Compound	Space group	Case	Method	Remark	Result
U3Ru2RhSn3	P-6	-	LDA	-	N(E) within ~0.4 eV of E_F 2.014 states/eV per atom; spin polarisation of the electronic states near the Fermi level 62.83 %; maximum local spin moment 1.544 μ_B
α-Cr5Al8	R3m, no. 160	Sn replacing Al (next to 9 Al and 3 Cr), 1/16 substitution	optPBE-vdW	doubtful	N(E) within ~0.4 eV of E_F 0.770 states/eV per atom; spin polarisation of the electronic states near the Fermi level -4.75 %; net spin magnetisation per cell 4.128 μ_B; maximum local spin moment 0.917 μ_B
ε-tricobalt nitride	-	-	LDA (VWN)	-	N(E) within ~0.4 eV of E_F 1.316 states/eV per atom; spin polarisation of the electronic states near the Fermi level -35.16 %; maximum local spin moment 0.717 μ_B
Cs2KNiF6	Fm-3m	Ba substituting for Cs, 1 in 8	r2SCAN	doubtful	N(E) within ~0.4 eV of E_F 0.440 states/eV per atom; spin polarisation of the electronic states near the Fermi level -55.73 %; net spin magnetisation per cell 11 μ_B; maximum local spin moment 2.112 μ_B